Computed values

compound, system, functional, remark, result
amorphous carbon-doped silicon oxide (SiCOH) with a methyl/Si molar ratio of one third (represented by Si30C10O55H30), "reaction Si-CH3 + HCl → Si-Cl + CH4 of one molecule with one Si-CH3 bond, at one 1.84 Å bond picked as typical, with the attacked Si bonded to 3 O and 1 C, and the leaving C to 3 H and 1 Si at angles of 107°, 113° and 114° to the bond", transition-state theory on r2SCAN+rVV10, not checked against measurements; the glass is a bond-switching model; no tunnelling or back reaction, "log10 of the pre-exponential factor in s⁻¹ at 900 °C, including the zero-point contribution 11.7"
α-cristobalite SiO2(101) with single silanols (one OH per surface Si) at 4.9 per nm², "reaction O-Hf(C5H5)(NMe2)2* + H2O → O-Hf(NMe2)2(OH)* + CpH (co-reactant's ligand exchange; following O-H* + HfCp(NMe2)3 → O-Hf(C5H5)(NMe2)2* + HNMe2; the grafted Hf is bonded to one O of the surface), 1.63 nm² cell", r2SCAN+rVV10, this method missed its lab check on barriers; a higher saddle may lie on the way, activation barrier from the adsorbed state 1.07 eV; saddle-point energy relative to the separated reactants 0.28 eV; reverse reaction barrier relative to the adsorbed product state 0.57 eV